Computed values

## Al3La3Si(010) slab in Imm2, No. 44, 6.6-Å-thick slab
DFT (LDA) results
remark: doubtful: it includes the strain energy of another functional's geometry
γ_surf: 1.2 J m-2

## WIr2Ga in P4/mmm, (110) surface, 8.0 Å film
DFT (LDA) results
remark: doubtful: it includes the strain energy of another functional's geometry
γ_surf: 3.2 J m-2

## CuGaRhTa(110) slab in F-43m, No. 216, 4.3-Å-thick slab
optB88-vdW results
remark: doubtful: it includes the strain energy of another functional's geometry
γ_surf: 1.7 J m-2

## BaMgS2(100) slab in Pnma, No. 62, 7.1-Å-thick slab
DFT (r2SCAN) results
γ_surf: 0.6 J m-2

## La2Ni2In in P4/mbm, (100) surface, 11.3 Å film
DFT (PBEsol) results
γ_surf: 1.2 J m-2

## Ge6MgRh4(001) slab in I-42m, No. 121, 9.0-Å-thick slab
optPBE-vdW results
remark: doubtful: it includes the strain energy of another functional's geometry
γ_surf: 1.3 J m-2

## Pt2SnSr2(100) slab in C2/c, No. 15, 9.8-Å-thick slab
vdW-DF-cx results
remark: doubtful: it includes the strain energy of another functional's geometry
γ_surf: 1.0 J m-2

## beryllia(0001) slab in P63/m, No. 176, 5.5-Å-thick slab
Tersoff (force field) results
γ_surf: 0.6 J m-2